Calculated properties

DFT (LDA) gives a 3-layer stack of BN in Ab Ca Ab stacking (stacking written from the bottom layer up, anion sites capitalized) (remark: not checked against measurements) a difference in mean electrostatic potential at the atomic sites (layer 2 minus layer 1, counted from the bottom) of -126.4 mV and a difference in mean electrostatic potential at the atomic sites (layer 3 minus layer 2, counted from the bottom) of 126.4 mV.

rev-vdW-DF2 gives a 5-layer stack of MoS2 in AbA BcB CbC BcB CbC stacking (stacking written from the bottom layer up, anion sites capitalized) (remark: not checked against measurements) a difference in mean electrostatic potential at the atomic sites (layer 2 minus layer 1, counted from the bottom) of -53.1 mV, a difference in mean electrostatic potential at the atomic sites (layer 3 minus layer 2, counted from the bottom) of -1.5 mV, a difference in mean electrostatic potential at the atomic sites (layer 4 minus layer 3, counted from the bottom) of -0.1 mV and a difference in mean electrostatic potential at the atomic sites (layer 5 minus layer 4, counted from the bottom) of -8.7 mV.

rev-vdW-DF2 predicts that a 5-layer stack of WSe2 in AbA CaC AbA BcB CaC stacking (stacking written from the bottom layer up, anion sites capitalized) (remark: not checked against measurements) has a difference in mean electrostatic potential at the atomic sites (layer 2 minus layer 1, counted from the bottom) of 60.7 mV, a difference in mean electrostatic potential at the atomic sites (layer 3 minus layer 2, counted from the bottom) of -51.9 mV, a difference in mean electrostatic potential at the atomic sites (layer 4 minus layer 3, counted from the bottom) of -53.4 mV and a difference in mean electrostatic potential at the atomic sites (layer 5 minus layer 4, counted from the bottom) of -62.0 mV.